Simulation summary

Formula & Space group & Case & Functional & Remark & Result & measured \\
\hline
Ca$_{3}$In$_{12}$Sn & P4/mmm & substitutional lead on the indium site ($\mathrm{Pb_{In}}$) (site 3 of 5), 1 out of 24 & BEEF-vdW & - & electronic density of states near the Fermi level (within about 0.4 eV) 0.499 states/eV per atom & - \\
Nb3S4 & P-3m1 & sheet, 2 layers & r²SCAN+D3(BJ)-ATM+SOC & - & energy of cleavage 0.3 J/m² & - \\
Ag$_{2}$HgS$_{4}$Si & I$\bar{4}$2m & substitutional antimony on the mercury site ($\mathrm{Sb_{Hg}}$), 1 out of 4 & r²SCAN+D3(BJ)-ATM & doubtful: the moment doesn't fit the electron count, so bands are partly filled on this k-mesh & net magnetic moment of the simulation cell (spin only) 0.524 μ_B; maximum site-projected spin moment 0.192 μ_B & - \\
CuGaMg$_{2}$Se$_{4}$ & I$\bar{4}$2m & - & HSE06 & - & calculated widest gap in the density of states around E$_{F}$ 2.227 eV; calculated energy gap between occupied and unoccupied states 2.227 eV & - \\
CGaZr$_{2}$ & R3m & (11$\bar{2}$0) face, 9.9 Å thick layer & HISS & - & E$_{vac}$ − E$_{F}$ 2.7 eV & - \\
Se$_{4}$Sr$_{5}$Te & I4/m & (001) face, 6.3 Å thick layer & r²SCAN+D3(BJ) & - & ionization energy 4.8 eV & - \\
Al$_{2}$SSi & I$\bar{4}$2d & (110) face, 11.7 Å thick layer & HSE06 & - & ionization energy 5.5 eV & - \\
GaInP$_{2}$ & P3m1 & neutral phosphorus vacancy ($\mathrm{V_{P}}$) (next to 3 Ga and 1 In), 36-atom host supercell & r2SCAN & doubtful & net magnetic moment of the simulation cell (spin only) 0.237 μ_B; maximum site-projected spin moment 0.028 μ_B & - \\
chalcopyrite cadmium germanium diphosphide & - & substitutional fluorine on the phosphorus site ($\mathrm{F_{P}}$), 1 out of 16 & HSE06 & - & calculated widest gap in the density of states around E$_{F}$ 1.125 eV; calculated energy gap between occupied and unoccupied states 1.125 eV & undoped CdGeP2 (I-42d): band gap = 1.8 eV \\
HfNb$_{2}$S$_{8}$Sn & P2/m & neutral sulfur vacancy ($\mathrm{V_{S}}$) (next to 1 Nb and 2 Sn), 24-atom supercell, elemental reference states & HSE06+D3(BJ) & doubtful: it includes the strain energy of another functional's geometry & E$_{form}$ 1.6 eV & - \\
NbNi2Te2Se & P-1 & - & BEEF-vdW & - & electronic density of states near the Fermi level (within about 0.4 eV) 0.597 states/eV per atom & - \\
AlMg$_{4}$NbO$_{8}$ & F$\bar{4}$3m & neutral aluminum vacancy ($\mathrm{V_{Al}}$), 56-atom supercell, elemental reference states & WC & doubtful: it includes the strain energy of another functional's geometry & E$_{form}$ 13.4 eV & - \\
CuSbTe & Pnma & substitutional iron on the copper site ($\mathrm{Fe_{Cu}}$), 1 out of 8 & rVV10+U & doubtful: the moment doesn't fit the electron count, so bands are partly filled on this k-mesh & net magnetic moment of the simulation cell (spin only) 2.896 μ_B; maximum site-projected spin moment 2.847 μ_B & - \\
Ba$_{2}$InO$_{4}$ & I4/mmm & (100) face, 10.5 Å thick layer & mBEEF & - & electronic density of states near the Fermi level (within about 0.2 eV) 1.236 states/eV per atom & - \\
B19 AuTi & - & (100) face, 4.6 Å thick layer & PBEsol+SOC & - & magnetization M 0.7 μB per atom & - \\
dinickel silicide & P$\bar{6}$2m & (10$\bar{1}$0) face, 22.1 Å thick layer & r²SCAN+rVV10 & doubtful: it includes the strain energy of another functional's geometry & specific surface energy 2.6 J/m² & - \\
AsLa$_{8}$S$_{3}$Se$_{4}$ & R$\bar{3}$m & substitutional strontium on the lanthanum site ($\mathrm{Sr_{La}}$) (next to 3 S and 3 Se), 1 out of 16 & r²SCAN+SOC & doubtful: it includes the strain energy of another functional's geometry & substitution energy E$_{sub}$ 0.1 eV & - \\
Mo$_{3}$S$_{6}$Te$_{2}$Ti & P1 & neutral interstitial tellurium ($\mathrm{Te_{i}}$), 24-atom supercell, elemental reference states & MS1 & doubtful: it includes the strain energy of another functional's geometry & E$_{form}$ 3.2 eV & - \\
Al$_{4}$Pt$_{2}$Ti & R$\bar{3}$m & (10$\bar{1}$1) face, 10.9 Å thick layer & r2SCAN & - & E$_{vac}$ − E$_{F}$ 4.5 eV & - \\
CaClSTl & R3m & - & HSE06 & - & calculated E$_{gap}$ 3.3 eV & - \\
Ge$_{3}$Si$_{7}$Sn$_{2}$ & Pm & substitutional carbon on the germanium site ($\mathrm{C_{Ge}}$) (site 2 of 3), 1 out of 6 & LDA & doubtful: it includes the strain energy of another functional's geometry & substitution energy E$_{sub}$ 1.9 eV & - \\
AlC$_{3}$Ta$_{4}$ MAX phase & - & substitutional ruthenium on the tantalum site ($\mathrm{Ru_{Ta}}$) (6-fold site), dopant: Ru, 12.5% & mBEEF & - & electronic density of states near the Fermi level (within about 0.4 eV) 0.337 states/eV per atom & - \\
Ge$_{3}$I$_{2}$S$_{2}$ & C2/m & - & rVV10 & - & V/N 29 A^3/atom & - \\
AlCu$_{2}$Se$_{4}$Zn & I$\bar{4}$2m & - & SCAN+rVV10 & - & electronic density of states near the Fermi level (within about 0.4 eV) 0.494 states/eV per atom & - \\